[DFT (r2SCAN)] TiNi4Al3 (R-3m): modulus of elasticity in shear = 66 GPa, E = 177 GPa
[DFT (r2SCAN)] Ta₆WFe₆(112̄0) slab (R3̄m): γ_surf = 3.0 J/m^2
[DFT (r2SCAN)] Zr₆C₅N(131) slab (C2/m) (remark: on (131), nearest to C and Zr): ΔE‡_diss(NH₃*, r²SCAN) = 0.85 eV, dissociative adsorption barrier of gas-phase NH₃ (r2SCAN) = 0.03 eV, final-state energy for NH₃ dissociation onto adjacent sites (r2SCAN) = -0.49 eV, TS energy for NH₃ bond scission calculated with the r2SCAN meta-GGA = 0.03 eV
[hybrid DFT (HSE06)] Sc₂Hf₃N₆ (C2/m): theoretical bandgap = 1.4 eV
[DFT (r2SCAN)] Co4Ir5 (Immm): modulus of elasticity in shear = 137 GPa, E = 354 GPa
[r2SCAN+rVV10] CaCdSe₂(101̄4) slab (R3̄m): γ_surf = 0.5 J/m^2
[DFT (r2SCAN)] strontium pyrotantalate (Cmcm): net spin moment = 0.0 Bohr magnetons per atom
[hybrid DFT (HSE06)] La₂Pt₂O₇ (Fd3̄m): theoretical direct gap E_g^dir = 2.93 eV, theoretical fundamental gap including spin–orbit effects = 2.45 eV
[DFT (r2SCAN)] MgZnSiO4 (Imma): net spin moment = 0.0 Bohr magnetons per atom
[DFT (r2SCAN)] YCoGeO5 (Pbam), (201) surface, no spin: ionization potential (IP) = 5.3 eV
[DFT (r2SCAN)] Ba₂Sc₂(B₂O₅)(BO₃)₂ (C2/c): modulus of elasticity in shear = 38 GPa, E = 102 GPa
[DFT (r2SCAN)] BaPdSe₂ (Cmcm), neutral selenium vacancy defect (Vac_Se): vacancy-induced change in total magnetic moment = 0.00 Bohr magnetons
[r2SCAN+rVV10] Zr2Be17 (R-3m): V/N = 9 Å^3/atom
[DFT (r2SCAN)] Ca2Mg6ZnN6 (P63/mmc): mass density = 3.13 g/cc, E_compound − E_competing phases = 37 meV per atom, cohesive energy per atom = 3.84 eV atom⁻¹
[hybrid DFT (HSE06)] Sr₄WO₇ (P2₁): net spin moment = 0.0 Bohr magnetons per atom
[r2SCAN+rVV10] In₂GaAlAs₄ (R3m): mass density = 5.14 g/cc
[r2SCAN+rVV10] Ba2PbTeO6 (C2/m): net spin moment = 0.0 Bohr magnetons per atom
[DFT (r2SCAN)] Co₂TaGa (Fm3̄m): mass density = 11.85 g/cc, E_compound − E_competing phases = -111 meV per atom, cohesive energy per atom = 5.43 eV atom⁻¹, N(E_F) = 0.18 per eV per atom
[DFT (r2SCAN)] Sr5Pt6Ga6 (Im-3m), (211) surface: E_vac − E_F = 3.2 eV
[hybrid DFT (HSE06)] NaLi₃Mg₄Sb₄O₁₆ (C2): theoretical direct gap E_g^dir = 4.79 eV
[DFT (r2SCAN)] Mn5FeN2 (Cmmm): maximum local magnetic moment = 3.17 Bohr magnetons, saturation magnetic polarisation J_s = 0.00 T, Fermi-level spin polarization magnitude = 0.00 %, ferromagnetic stabilization energy relative to the lowest competing magnetic order = -69 meV per magnetic atom
[DFT (r2SCAN)] NaAgAu2Ti2O6 (C2): mass density = 7.70 g/cc, E_compound − E_competing phases = 7 meV per atom, cohesive energy per atom = 5.08 eV atom⁻¹
[r2SCAN+rVV10] Ba₂BiGaO₆ (Fm3̄m): ΔH_f = -2.3 eV atom⁻¹
[DD-RSH-CAM, as a correction to r2SCAN+rVV10] TlIn₃O₃(OH)₅F(010) slab (Pmn2₁): ionisation energy (DD-RSH-CAM) = 10.28 eV, DD-RSH-CAM electron affinity = 6.33 eV
[hybrid DFT (HSE06)] MoPoO₅ (P2₁/c): theoretical direct gap E_g^dir = 3.62 eV, theoretical fundamental gap including spin–orbit effects = 3.16 eV
[DFT (r2SCAN)] Nb₃MoN₅ (Cm): maximum local magnetic moment = 0.46 Bohr magnetons, saturation magnetic polarisation J_s = 0.00 T, Fermi-level spin polarization magnitude = 0.00 %, ferromagnetic stabilization energy relative to the lowest competing magnetic order = -18 meV per magnetic atom
[DFT (r2SCAN)] Sr₃HgSnS₄F₄ (C222₁): mass density = 4.61 g/cc, E_compound − E_competing phases = 51 meV per atom, cohesive energy per atom = 4.34 eV atom⁻¹
[DFT (r2SCAN)] RhIr₂Pt₄ (R3̄m): net spin moment = 0.0 Bohr magnetons per atom
[DFT (r2SCAN)] VMo₃C₃ (Pm3̄m): V/N = 11 Å^3/atom
[DFT (r2SCAN)] YMnGe (P4/nmm), (001) surface, slab: large: r2SCAN-calculated adsorption energy E_ads for NH = -0.81 eV, r2SCAN-calculated adsorption energy E_ads for NH₂ = -1.69 eV, adsorption energy of NH relative to that of NH₂ at the r²SCAN level = 0.88 eV
[r2SCAN+rVV10] ordered Mg₀.₅Zn₀.₅Te (I4̄2d): modulus of elasticity in shear = 18 GPa, E = 47 GPa
[r2SCAN+rVV10] Nd₃Cu₃Sb₄ (R3m): modulus of elasticity in shear = 32 GPa, E = 83 GPa